clean W(110) surface, surface W atom (bonded to H and 10 W, and to C of the adsorbate; level with the adsorbate-free surface's top heavy atom; one of 4 alike) beside the adsorbed product of the step AlMe2* → AlMe* + Me* (earlier: AlMe3 monomer dissociates at its bond to Me), θ = 0.88 nm⁻² by PBEsol ΔSCF on r²SCAN+rVV10 geometries (remark: its lab check passed, but had no case like this; the product may have lower forms) → EB(W 4f7/2) (EF = 0, calibrated to one experimental line) 31.26 eV, binding energy offset of the tungsten 4f7/2 photoemission peak from the substrate's own peak -0.13 eV